Calculated properties

cotunnite-type CaH2 (space group No. 62), (010)-oriented surface, thickness t = 7.1 Å; DFT (PBEsol); surface energy per unit area: 0.74 J/m²
GeSiO4 (space group Pmn21), (100) surface, 5.5 Å film; PBE+D3(BJ) (remark: doubtful: it includes the strain energy of another functional's geometry); surface energy per unit area: 1.30 J/m²
HfZrO4 (space group I41/a), (110) surface, 3.6 Å film; r2SCAN meta-GGA; surface energy per unit area: 1.08 J/m²
tetragonal Ru2YP2 (space group No. 139), (100)-oriented surface, thickness t = 8.0 Å; DFT (PBEsol); surface energy per unit area: 2.15 J/m²
trigonal ZnCd2S2Se (space group No. 156), (11-20)-oriented surface, thickness t = 8.3 Å; Stillinger-Weber (force field); surface energy per unit area: 0.88 J/m²
tetragonal Cu2SrSb2 (space group No. 129), (100)-oriented surface, thickness t = 4.5 Å; PET-OMAD-S (machine-learned potential); surface energy per unit area: 0.60 J/m²
tetragonal ZrHfC2 (space group No. 123), (110)-oriented surface, thickness t = 9.3 Å; PET-OMAD-S (machine-learned potential); surface energy per unit area: 1.86 J/m²
rhombohedral FeNi (space group No. 166), (10-10)-oriented surface, thickness t = 5.8 Å; EAM (force field); surface energy per unit area: 1.83 J/m²
MoAl5 (space group P6322), (10-10) surface, 8.5 Å film; DFT (PBE); surface energy per unit area: 1.91 J/m²
tetragonal AlCrMo (space group No. 107), (110)-oriented surface, thickness t = 6.5 Å; DFT (PBEsol) (remark: doubtful); surface energy per unit area: 2.41 J/m²
Ni2Ga3 (space group P-3m1), (0001) surface, 4.9 Å film; DFT (PBEsol) (remark: doubtful: it includes the strain energy of another functional's geometry); surface energy per unit area: 1.53 J/m²
D022 Al3Ti, (100)-oriented surface, thickness t = 9.5 Å; DFT (PBE) (remark: doubtful: it includes the strain energy of another functional's geometry); surface energy per unit area: 1.80 J/m²
rutile VO2 (space group P42/mnm), (001) surface, 4.2 Å film; DFT (PBEsol); surface energy per unit area: 1.64 J/m²
trigonal NbTiCN (space group No. 156), (11-20)-oriented surface, thickness t = 8.9 Å; PET-OMAD-S (machine-learned potential); surface energy per unit area: 2.45 J/m²
AlGaP2 (space group P3m1), (11-20) surface, 7.8 Å film; PET-OMat-S (machine-learned potential); surface energy per unit area: 0.73 J/m²
trigonal Al3AsSb2 (space group No. 156), (11-20)-oriented surface, thickness t = 6.4 Å; MACE-MPA-0+D3(BJ) (machine-learned potential); surface energy per unit area: 0.71 J/m²